| Formula | Symmetry | Case | Functional | Remark | Result |
|---|---|---|---|---|---|
| atomic fluorine incorporated interstitially just below the Al-terminated (100) facet of NiAl | - | least strongly bound atom of the F adlayer (10.6 nm⁻², 7 per cell), lowest-energy site at a depth of up to 2.15 Å, other adatoms remaining on the surface | rev-vdW-DF2 | - | largest shift in a host atom's position caused by all fluorine atoms in the cell 1.66 Å; substrate distortion energy E_dist per cell from all fluorine atoms combined 1.68 eV |
| wurtzite AlN | P63mc | Li on Al's site next to S on N's site, charge +2, spin 3/2, about C3v symmetry, nucleus: Al with 4 N at 1.87 to 1.89 Å, 1.89 Å from the atom with the most spin, mean of 6 alike | DD-PBE0 on HSE06 geometries | the ground state is unsure | spin-up minus spin-down electron count in the atom's Voronoi cell -0.003 electrons |